Compound; Symmetry; System; Method; Remark; Result
tetragonal AgSc4Zr; P4/mmm; lattice fixed to that of MgSc4Zr; DFT (PBEsol); -; "density of electronic states g(E) within roughly 0.2 eV on either side of the Fermi level 1.539 states/eV per atom; direction-averaged Drude plasma frequency 2.892 eV; in-plane Drude plasma frequency 3.234 eV; intraband plasma frequency ωp (E ∥ c) 2.041 eV; directionally averaged resistivity–mean free path product 14.64 10⁻¹⁶ Ω m²; basal-plane ρλ 12.08 10⁻¹⁶ Ω m²"
tetragonal WIr4Al5; P4/mmm; -; OFR2; -; density of electronic states g(E) within roughly 0.2 eV on either side of the Fermi level 0.422 states/eV per atom
tetragonal WPd3; I4/mmm; -1% uniaxial strain parallel to [110]; DFT (r2SCAN); -; "density of electronic states g(E) within roughly 0.2 eV on either side of the Fermi level 0.600 states/eV per atom; average Fermi velocity 4.270 10⁵ m/s; strain energy per atom 1.423 meV atom⁻¹; tension-positive uniaxial stress -3.166 GPa"
tetragonal LaFeCoP2; I-4m2; -; optB88-vdW+U; -; density of electronic states g(E) within roughly 0.2 eV on either side of the Fermi level 0.557 states/eV per atom
CoIn4; Pm-3m; -; HISS+SOC; -; density of electronic states g(E) within roughly 0.2 eV on either side of the Fermi level 0.291 states/eV per atom
Ba2CaLaSb2; P-4m2; -; DFT (r2SCAN); doubtful: the average over energy may be far from the value at the Fermi level itself, and can even change the other way; density of electronic states g(E) within roughly 0.2 eV on either side of the Fermi level 1.405 states/eV per atom
EuGe2-type BaSi2; -; -1.5% biaxial strain parallel to (0001); r²SCAN+D3(BJ); -; "density of electronic states g(E) within roughly 0.2 eV on either side of the Fermi level 0.288 states/eV per atom; average Fermi velocity 5.941 10⁵ m/s; strain energy per atom 5.115 meV atom⁻¹; average in-plane stress (σxx + σyy)/2 (tensile > 0) -2.253 GPa"
Y3CuGa2Al3; P-62m; -; hybrid DFT (HSE06); -; density of electronic states g(E) within roughly 0.2 eV on either side of the Fermi level 0.339 states/eV per atom
orthorhombic PbGe; Imm2; -; r²SCAN+SOC; -; density of electronic states g(E) within roughly 0.2 eV on either side of the Fermi level 0.120 states/eV per atom
BaGeO; R-3m; on the lattice of BaGeF; DFT-LDA; -; density of electronic states g(E) within roughly 0.2 eV on either side of the Fermi level 0.308 states/eV per atom
tetragonal HfCuAl; P4/nmm; lattice fixed to that of HfCuSn; AM05; -; density of electronic states g(E) within roughly 0.2 eV on either side of the Fermi level 0.740 states/eV per atom
Cu3Au-type HfPt3; -; -1.5% biaxial strain parallel to (001); DFT-LDA; -; "density of electronic states g(E) within roughly 0.2 eV on either side of the Fermi level 0.085 states/eV per atom; strain energy per atom 9.425 meV atom⁻¹; average in-plane stress (σxx + σyy)/2 (tensile > 0) -6.676 GPa"